Simulation summary

At the hybrid DFT (HSE06) level, ordered NbS$_{0.5}$Se$_{0.5}$Te (P3m1) shows a calculated electronic band gap of 0.0 eV. At the DFT (PBEsol) level, Ti2Mo2CN (Imm2) (-3% biaxial strain in the (100) plane) shows a calculated electronic band gap of 0.0 eV. According to r2SCAN+rVV10, Sr$_2$NiO$_3$Br (P4/nmm) has a calculated electronic band gap of 0.0 eV. At the HISS level, Ni$_2$AgCu$_5$ (C2/m) (-2% (010) biaxial strain) shows a calculated electronic band gap of 0.0 eV. According to hybrid DFT (HSE06), Li$_2$TlGaSe$_4$ (I$\bar{4}$2m) (strained +1.5% in shear between [001] and [110]) has a calculated electronic band gap of 1.6 eV. According to DD-RSH-CAM, Sr2Sc2O5 (P4/mmm) has a calculated electronic band gap of 4.7 eV. According to MS-B86bl, Fe$_4$NiGa$_2$ (R$\bar{3}$m) (+0.75% (0001) biaxial strain) has a calculated electronic band gap of 0.0 eV. According to HSE06+D3(BJ), C$_5$H$_{16}$N$_2$O$_{10}$P$_2$ (P$\bar{1}$) (under an applied pressure of 0.5 GPa) has a calculated electronic band gap of 5.7 eV. At the mBJ level, monoclinic AgO shows a calculated electronic band gap of 0.3 eV. Measurements on AgO (P21/c) find a band gap of 0.7 eV (monoclinic). According to PBEsol+DMFT, CoIr3 (I4/mmm) (on the lattice of CoPt3) has a calculated electronic band gap of 0.0 eV. At the hybrid DFT (HSE06) level, RbKOsO$_2$F$_4$ (Cm) (under an applied pressure of 8 GPa) shows a calculated electronic band gap of 3.2 eV. At the DFT (PBEsol) level, ZrTaV$_2$O$_6$ (R3) shows a calculated electronic band gap of 0.0 eV. At the HISS level, Tl$_2$MnFCl$_3$ (Immm) (remark: not the ground state) shows a calculated electronic band gap of 3.6 eV. At the M11-L level, La$_6$Al$_2$NO (Fm$\bar{3}$m) shows a calculated electronic band gap of 0.0 eV. At the hybrid DFT (HSE06) level, Tl2Ag2SeS (P4mm) shows a calculated electronic band gap of 1.0 eV. According to HISS, LaCu$_2$BiO$_2$Se$_2$ (P4mm) has a calculated electronic band gap of 1.5 eV. According to hybrid DFT (HSE06), Ba$_3$SiS (Imma) has a calculated electronic band gap of 0.8 eV. At the hybrid DFT (HSE06) level, Rb$_2$PbCd$_2$Se$_4$ (C2/m) (under an applied pressure of 4 GPa) shows a calculated electronic band gap of 2.0 eV. According to DSH, CsPbInCl$_6$ (P312) (-1.5% (0001) biaxial strain) has a calculated electronic band gap of 6.3 eV. According to hybrid DFT (HSE06), PbHg$_2$BeTe$_4$ (R3m) has a calculated electronic band gap of 0.7 eV. At the HISS level, Mn$_2$Pt$_3$Au$_3$ (Pmmm) shows a calculated electronic band gap of 0.0 eV. At the DFT (PBEsol) level, Sr2In6Sn (P-3m1) shows a calculated electronic band gap of 0.0 eV. According to HSEsol, β-oxygen (O) (ε$_{biax}$ = +2% in the (0001) plane, all other strains zero) has a calculated electronic band gap of 4.3 eV. According to GW (G0W0 from r2SCAN), ZnMn2SnO6 (R3) (spins ferromagnetic) has a calculated electronic band gap of 0.8 eV. At the PBEsol+SOC level, rock-salt CoO (+0.8% (110) biaxial strain) (remark: not the ground state) shows a calculated electronic band gap of 0.0 eV. At the rMGGAC level, Bi$_2$CN$_2$O$_2$ (P$\bar{3}$m1) shows a calculated electronic band gap of 2.4 eV. According to DFT (PBEsol), LiMn$_3$O$_6$ (C2/m) (remark: doubtful: the gap is so narrow that the bands may be crossed or inverted) has a calculated electronic band gap of 0.1 eV. According to hybrid DFT (HSE06), AgFeSnSe$_4$ (Imma) (-1% (001) biaxial strain) (remark: doubtful) has a calculated electronic band gap of 0.4 eV. At the DFT (PBEsol) level, CoPtNi$_6$Si$_8$ (Pm) (-3% (001) biaxial strain) shows a calculated electronic band gap of 0.0 eV. According to hybrid DFT (HSE06), Ti$_4$MoGa (P4/mcc) has a calculated electronic band gap of 0.0 eV. At the r2SCAN+D3(BJ) level, C$_{18}$H$_{16}$S$_2$ (P2$_1$/c) (under an applied pressure of 3 GPa) shows a calculated electronic band gap of 2.6 eV. According to HSE12s, TiSn$_3$S$_2$Se$_4$Te$_2$ (P3m1) has a calculated electronic band gap of 0.0 eV.